Measurements on MoNiP (Fe2P type, P-62m) find a band gap of 0 eV (a metal, no gap). We ran HSEsol on orthorhombic MoNiP (Pnma) and found that its calculated band gap is 0.00 eV.

When orthorhombic Mg<sub>2</sub>ZnO<sub>3</sub> (Cmc2<sub>1</sub>) is calculated with HSEsol, the calculated band gap is 4.15 eV.

When the (0001) surface of U2N3 (P-3m1) (11.3 Å film) is calculated with DFT (r2SCAN), the calculated band gap is 0.00 eV.

When a (10-10)-oriented hexagonal IrCo<sub>5</sub> surface (P-62m) (11.3 Å thick film) is calculated with hybrid DFT (HSE06), the calculated band gap is 0.00 eV.

When a (110)-oriented cubic Sr<sub>2</sub>AgBi surface (Fm-3m) (14.0 Å thick film) is calculated with hybrid DFT (HSE06), the calculated band gap is 0.00 eV.

We ran HLE17 on a freestanding sheet of tetragonal Cu<sub>2</sub>CrSe<sub>4</sub> (I-42m) (2-layer) (remark: doubtful: the gap is so narrow that the bands may be crossed or inverted) and found that its calculated band gap is 0.10 eV.

We ran hybrid DFT (HSE06) on a (110)-oriented cubic LaYRhCu surface (F-43m) (7.4 Å thick film) and found that its calculated band gap is 0.00 eV.

When tetragonal La<sub>4</sub>RhPd (P4/mcc) is calculated with DFT (r2SCAN), the calculated band gap is 0.00 eV.

When a (110) film of ThSe (about 10 Å thick) is calculated with v2-sregTM, the calculated band gap is 0.00 eV.

We ran HISS on rhombohedral InAl<sub>2</sub>B<sub>2</sub>As<sub>5</sub> (R3m) and found that its calculated band gap is 0.39 eV.

When a (010)-oriented orthorhombic TiMn<sub>2</sub>Pt<sub>3</sub> surface (Cmmm) (5.9 Å thick film) is calculated with r²SCAN+SOC (remark: not the ground state; doubtful), the calculated band gap is 0.00 eV.

We ran DFT (r2SCAN) on a (100)-oriented tetragonal Sc<sub>4</sub>CNO<sub>2</sub> surface (I4/mmm) (6.7 Å thick film) and found that its calculated band gap is 0.00 eV.